{"compound": "NbW3Se8", "space_group": "P-6m2, hexagonal", "system": "I dopant on a Se site (site 2 of 4), site fraction 1/24", "method": "r2SCAN+rVV10", "substitution energy E_sub [eV]": 1.7}
{"compound": "L12 TiCo3", "space_group": "Pm-3m", "system": "(111) surface, 8.2 Å film", "method": "PBE", "theoretical bandgap [eV]": 0.0}
{"compound": "AlTaO4 (aluminium tantalate)", "space_group": "C2/m, monoclinic", "system": "(0 0 1) slab, 6.2 Å slab", "method": "PBEsol", "surface energy γ [J m-2]": 0.9}
{"compound": "NaCl-type tin arsenide", "system": "neutral As-on-Sn antisite, 32-atom host supercell, As-rich regime", "method": "PBE+D3(BJ)", "formation energy [eV]": 0.4}
{"compound": "ordered MoS0.5Se1.5", "space_group": "P2/m, monoclinic", "system": "2D slab, 2 monolayers", "method": "LDA", "valence band maximum below the vacuum level [eV]": 5.1}
{"compound": "In2Al3P2As3", "space_group": "R3m, rhombohedral", "system": "(11-20) slab, 4.1 Å slab", "method": "PBEsol", "valence band maximum below the vacuum level [eV]": 5.6}
{"compound": "HgBa2CuO4", "space_group": "P4/mmm, tetragonal", "method": "PBEsol", "DOS within ~0.4 eV of E_F [states/eV per atom]": 0.117}
{"compound": "vacancy-ordered double perovskite cesium hexachloromolybdate(IV)", "space_group": "Fm-3m, cubic", "system": "(1 1 1) slab, 12.2 Å slab", "method": "r2SCAN", "remark": "doubtful: it includes the strain energy of another functional's geometry", "surface energy γ [J m-2]": 0.1}